DFT results

When monoclinic Ta3Hf2Cr3C8 (space group P2/m, no. 10) (+4.5% uniaxial strain along [001]) is calculated with HISS, the magnetic moment per atom is 0.5 μ_B/atom.

We ran HSE06 on trigonal VInCaF6 (space group P312, no. 149) (+2% uniaxial strain along [0001], other dimensions held) and found that its magnetic moment per atom is 0.2 μ_B/atom.

We ran WC on tetragonal PtCoFe2 (space group I4/mmm, no. 139) and found that its magnetic moment per atom is 1.8 μ_B/atom.

We ran r2SCAN on Pd5Ni4 (space group Immm) (+2% uniaxial strain along [100], other dimensions held) and found that its magnetic moment per atom is 0.6 μ_B/atom.